Calculated properties

We ran r2SCAN+rVV10 on KSi3P2 [C2/m] and found that its E_f is -0.34 eV atom⁻¹.
We ran r2SCAN+rVV10 on AgBa2Li2AsTe2 [P-3m1] and found that its E_f is -1.31 eV atom⁻¹.
When IrEr6Rb7S14 [R-3] is calculated with DFT-r2SCAN, the E_f is -1.92 eV atom⁻¹.
When AlGaSr2 [R3m] is calculated with r2SCAN+rVV10, the E_f is -0.37 eV atom⁻¹.
When Zn13Sb2O16F4 [I-4] is calculated with DFT-HSE06, the E_f is -1.65 eV atom⁻¹.
We ran DFT-r2SCAN on Rh6Cu3LiO12 [P-31m] and found that its E_f is -0.91 eV atom⁻¹.
When AlRh4VMg2 [Fd-3m] is calculated with DFT-PBEsol, the E_f is -0.61 eV atom⁻¹.
We ran DFT-r2SCAN on Nb7TaLi8O24 [R3] and found that its E_f is -2.81 eV atom⁻¹.
When magnesium ditantalate [Pbcn] is calculated with DFT-r2SCAN, the E_f is -3.14 eV atom⁻¹.
When Mg2Na4SiAs4 [I-42m] is calculated with DFT-r2SCAN, the E_f is -0.60 eV atom⁻¹.
When Al2BeMgSi2N6 [P1] is calculated with DFT-r2SCAN, the E_f is -1.42 eV atom⁻¹.
When Ni5OF8 [C2/m] is calculated with r2SCAN+U, the E_f is -2.10 eV atom⁻¹.
We ran DFT-r2SCAN on telluropalladinite (Pd9Te4) and found that its E_f is -0.32 eV atom⁻¹.
When KNaCu2Se2 [P-3m1] is calculated with DFT-HSE06, the E_f is -0.81 eV atom⁻¹.
We ran DFT-r2SCAN on Na2SnP2O8 [P-3] and found that its E_f is -2.32 eV atom⁻¹.
When ZrCd2Ca2Si3O12 [I41/acd] is calculated with DFT-r2SCAN, the E_f is -2.84 eV atom⁻¹.
When InGaBr3 [Pc] is calculated with r2SCANh, the E_f is -0.83 eV atom⁻¹.
We ran r2SCAN+rVV10 on InTa8Te [P4/mmm] and found that its E_f is -0.05 eV atom⁻¹.
We ran DFT-r2SCAN on Ti4HfC4N [R-3m] and found that its E_f is -1.18 eV atom⁻¹.
When Cd7HgTe8 [F-43m] is calculated with HSE06+D3, the E_f is -0.43 eV atom⁻¹.
When CoFeN2 [I-42d] is calculated with DFT-r2SCAN, the E_f is 0.02 eV atom⁻¹.
When WAsS [R-3m] is calculated with vdW-DF-cx, the E_f is -0.37 eV atom⁻¹.
We ran DFT-r2SCAN on TaSc4C4Br [R-3m] and found that its E_f is -0.93 eV atom⁻¹.
We ran r2SCAN+rVV10 on InTe2Se [P21/m] and found that its E_f is -0.29 eV atom⁻¹.